Simulation summary

PBEsol run on AgAlGeO4 (space group I-4), biaxially strained by +2.4% in the (001) plane (remark: doubtful) finished: hole mass (harmonic mean over directions) = 4.605 m_e
LDA run on C10H4N2S2 (space group P-1), under 4 GPa finished: hole mass (harmonic mean over directions) = 1.176 m_e
SCAN+rVV10 run on C10H6Cl2N2S2 (space group P-1), at 2 GPa finished: hole mass (harmonic mean over directions) = 3.910 m_e
PBEsol run on ordered Cd0.75Mg0.125Zn0.125S0.75Se0.25 (space group Fmm2), biaxially strained by +3.6% in the (010) plane finished: hole mass (harmonic mean over directions) = 0.285 m_e, energy relative to the unstrained cell = 17.40 meV/atom, mean in-plane stress, positive in tension = 3.285 GPa
r2SCAN+D3(BJ) run on LiO2Br (space group P42/ncm) (remark: doubtful) finished: hole mass (harmonic mean over directions) = 2.173 m_e
r2SCAN run on ordered Ga0.4Al0.6As0.8Sb0.2 (space group Imm2) finished: hole mass (harmonic mean over directions) = 0.206 m_e, shear modulus (Hill average) = 42.18 GPa, Young's modulus (Hill average) = 105.4 GPa, Poisson's ratio (Hill average) = 0.249, Vickers hardness (empirical estimate) = 6.369 GPa
r2SCAN+rVV10 run on ordered Al0.8In0.2P0.4Sb0.6 (space group Imm2), under uniaxial strain of +1.5% in the [001] direction, other dimensions fixed finished: hole mass (harmonic mean over directions) = 0.228 m_e
PBEsol run on ordered Zn0.5Cd0.5Te (space group P-4m2) finished: hole mass (harmonic mean over directions) = 0.161 m_e, shear modulus (Hill average) = 18.03 GPa, Young's modulus (Hill average) = 47.81 GPa, elastic constant C11 = 74.03 GPa, elastic constant C12 = 24.32 GPa
r2SCAN run on GaBN2 (space group P-4m2) finished: hole mass (harmonic mean over directions) = 0.535 m_e, shear modulus (Hill average) = 182.8 GPa, Young's modulus (Hill average) = 446.9 GPa, elastic constant C11 = 535.4 GPa, elastic constant C12 = 61.04 GPa
EV93 run on Sr4ZnO5 (space group I4) (remark: doubtful) finished: hole mass (harmonic mean over directions) = 1.702 m_e
PBEsol run on Ca2TiO4 (space group P4122), +1.5% strain applied along the [001] axis finished: hole mass (harmonic mean over directions) = 1.935 m_e, energy relative to the unstrained cell = 0.272 meV/atom, uniaxial stress, positive in tension = 0.619 GPa
rVV10 run on C6H10Br2HgN2S4 (space group P-1), under 3 GPa finished: hole mass (harmonic mean over directions) = 2.229 m_e
r2SCAN run on CsMg3ZnPAs2 (space group Pmm2), biaxially strained by -0.5% in the (010) plane finished: hole mass (harmonic mean over directions) = 0.457 m_e, median energy of the optical transitions = 4.429 eV, energy relative to the unstrained cell = 0.381 meV/atom, mean in-plane stress, positive in tension = -0.417 GPa
PBEsol run on Ba2SrO3 (space group C2/m), C2 order (remark: doubtful) finished: hole mass (harmonic mean over directions) = 1.021 m_e
PBEsol run on α-strontium metasilicate, -1.2% strain applied along the [010] axis (remark: doubtful) finished: hole mass (harmonic mean over directions) = 3.667 m_e
r2SCAN run on dipotassium cyanamide (space group C2/m) (remark: doubtful) finished: hole mass (harmonic mean over directions) = 3.292 m_e
r2SCAN+rVV10 run on krypton (space group P63/mmc), under 2 GPa finished: hole mass (harmonic mean over directions) = 1.409 m_e
r2SCAN run on ordered Ga0.2Al0.8N (space group I4/m), -4.5% strain applied along the [100] axis finished: hole mass (harmonic mean over directions) = 0.584 m_e, energy relative to the unstrained cell = 25.42 meV/atom, uniaxial stress, positive in tension = -22.52 GPa
r2SCAN run on FeSbSe (space group P21/c), biaxially strained by +2.4% in the (001) plane (remark: doubtful) finished: hole mass (harmonic mean over directions) = 1.060 m_e
PBEsol run on ordered Cs0.4Na0.2Li0.4Br (space group P1), under uniaxial strain of +3% in the [100] direction, other dimensions fixed finished: hole mass (harmonic mean over directions) = 1.829 m_e, energy relative to the unstrained cell = 0.901 meV/atom, uniaxial stress, positive in tension = 0.325 GPa
r2SCAN+D3(BJ) run on ordered Ga0.875Al0.125Se0.625S0.375 (space group P3m1) finished: hole mass (harmonic mean over directions) = 0.422 m_e
PBEsol run on Ta2Pt2AlIn (space group P-4m2) (remark: doubtful) finished: hole mass (harmonic mean over directions) = 0.194 m_e
r2SCAN run on Pb4SnSe3Te2 (space group R3m) (remark: doubtful) finished: hole mass (harmonic mean over directions) = 0.114 m_e
r2SCAN+D3(BJ) run on LaFCl2 (space group R3m), +1.5% strain applied along the [1-100] axis finished: hole mass (harmonic mean over directions) = 1.139 m_e, energy relative to the unstrained cell = 1.245 meV/atom, uniaxial stress, positive in tension = 1.194 GPa